{"compound": "CsLiCdO2", "space_group": "C2/m", "method": "DFT (PBEsol)", "remark": "without LO-TO splitting", "highest zone-center phonon [cm⁻¹]": 488}
{"compound": "Ta₄C₃O", "space_group": "Pm3̄m, no. 221", "method": "SevenNet-0 (machine-learned potential)", "elastic Debye temperature [K]": 409.8}